First-principles data

DFT-HSE06 predicts that AlCuTi (space group Imma) has an electronic DOS in a window of about ±0.2 eV centered on the Fermi energy of 0.359 states/eV per atom, a spin polarization near the Fermi level of 12.18 % and a highest spin moment of any atom of 1.174 μ_B.
r2SCAN+D3(BJ) gives C₂F₆Se (space group P2₁/m) (pressure: 3 GPa) an atomic volume of 11.9 A^3/atom.
DFT-r2SCAN predicts that Al₂B₆N₅P₃ (space group P3m1) (uniaxial strain ε = +2% along [1-100]) has a computed E_g of 0.34 eV.
DFT-PBEsol predicts that PrRbS₂ (space group R-3m) (+1.5% biaxial strain parallel to (0001), zero out-of-plane strain) has a computed E_g of 0.00 eV.
DFT-HSE06 predicts that LaCoGe (space group P4/nmm) (spins ferromagnetic) (remark: doubtful: it includes the strain energy of another functional's geometry) has a ΔE_f of -0.63 eV per atom.
DFT-r2SCAN predicts that K4Pt2Te3Se (space group Cm) (+0.8% biaxial strain in the (100) plane) has an atomic volume of 31.7 A^3/atom.
GLLB-SC predicts that GaCdZnLiSe₄ (space group I-4) (+2.25% biaxial strain parallel to (110), zero out-of-plane strain) has an electron band mass of 0.17 m_0.
DFT-HSE06 predicts that Co₅AlMo₂ (space group Amm2) (remark: doubtful: it includes the strain energy of another functional's geometry) has a ΔE_f of 0.17 eV per atom.
DFT-HSE06 predicts that ordered Sn₁.₅Si₀.₅C (space group P1) (pressure: 5 GPa) has an electronic DOS in a window of about ±0.2 eV centered on the Fermi energy of 0.079 states/eV per atom.
GLLB-SC gives ScGe3O6H3 (space group R3m) (at 3 GPa) an electron band mass of 0.83 m_0.
OFR2 gives GaCrVC (space group P3m1) (P3m1-ordered, unlike-pair fraction 17%) an electronic DOS in a window of about ±0.4 eV centered on the Fermi energy of 0.750 states/eV per atom.
BEEF-vdW gives IrTi₄Zr (space group C2/m) an electronic DOS in a window of about ±0.2 eV centered on the Fermi energy of 1.252 states/eV per atom.
DFT-PBEsol predicts that TaCrF₆ (space group P4/mmm) (P4/mmm-ordered, unlike-pair fraction 67%) (remark: doubtful) has a net spin moment of 0.39 μB per atom.
WC gives SiN (space group Pnnm) an atomic volume of 12.6 A^3/atom.
DFT-PBEsol predicts that Na₅H₄F (space group R-3m) (-1% isotropic strain within the (0001) plane) has an electron band mass of 0.50 m_0.
r2SCAN+rVV10 predicts that C5H8Te3 (space group C2/c) (at 2 GPa) has an electron band mass of 0.62 m_0.
WC gives AuPd₅Sb (space group P4/mmm) (remark: doubtful: it includes the strain energy of another functional's geometry) a ΔE_f of -0.22 eV per atom.
DFT-r2SCAN predicts that Cu₅Ir₃Ti₈ (space group P4mm) has an atomic volume of 14.5 A^3/atom.
mBJ gives GaCaNO (space group Pca2₁) (remark: doubtful) a m_h* (harmonic average over directions) of 1.415 m_0.
DFT-r2SCAN predicts that AlScAgLiS₄ (space group I-4) (lattice fixed to that of LiAgAlGaS₄) has a computed minimum direct band gap of 2.876 eV.
DFT-r2SCAN gives TiMnFePt (space group F-43m) (+2.25% biaxial strain in the (001) plane, other dimensions held) (remark: doubtful) a ⟨σ_∥⟩ (tension positive) of 6.289 GPa.
r2SCAN+D3(BJ) predicts that C16H12N2O8PtS4 (space group P-1) has an electron band mass of 1.41 m_0.
DFT-HSE06 gives Cd₅FeZr₆ (space group Immm) (pressure: 2 GPa) a computed E_g of 0.00 eV.
DFT-HSE06 predicts that KCaSbBr2Cl4 (space group C2) has an average of the 6 shortest interatomic distances from the Ca site of 2.799 Å.
DFT-PBEsol gives Rh₃Cr (space group Pm-3m) (uniaxial strain ε = +1.2% along [111]) an atomic volume of 13.2 A^3/atom.
DFT-HSE06 gives Al₃LaMg₄ (space group P4/mmm) (-2% isotropic strain within the (100) plane) an atomic volume of 23.5 A^3/atom.
DFT-r2SCAN predicts that Al₂NiSc (space group Cmcm) (uniaxial strain ε = +2.4% along [100]) has an optical reflectance for 589 nm light of 54.21 %, a real refractive index (589 nm) of 2.951, an imaginary refractive index (589 nm) of 3.189, a real refractive index (193 nm) of 1.340 and an imaginary refractive index (193 nm) of 2.448.
DFT-r2SCAN predicts that LaY₃Ge₂Mo₂O₁₆ (space group C2) (+3% biaxial strain parallel to (010), zero out-of-plane strain) has an average distance from each atom to its closest neighbor of 1.898 Å, a d_min(Ge–first shell) of 1.796 Å and a longest Ge–neighbour distance in the first coordination sphere of 1.810 Å.
DFT-r2SCAN gives GaAg₂Au₂ (space group P4/mbm) (uniaxial strain ε = -1% along [110]) an atomic volume of 18.6 A^3/atom.
MACE-MPA-0+D3(BJ) (machine-learned potential) gives Ir₅Ta₄Sb₅ (space group I-4) a G_VRH of 31.68 GPa, a Young's modulus (Voigt–Reuss–Hill average) of 89.74 GPa, an elastic constant C11 of 217.5 GPa, an elastic constant C12 of 159.9 GPa, an elastic constant C13 of 158.0 GPa and an elastic constant C33 of 221.8 GPa.
DFT-r2SCAN gives SnCd₃Te₃S (space group Cm) a ρ_calc of 5.845 g cm⁻³, an average distance from each atom to its closest neighbor of 2.730 Å, an a-axis length of 31.90 Å, a unit-cell parameter b of 4.346 Å, a unit-cell parameter c of 7.156 Å and an angle β between the conventional lattice vectors a and c of 93.92 degrees.
DFT-HSE06 gives ZnRu₃Zr₈ (space group P4/mmm) an atomic volume of 19.4 A^3/atom.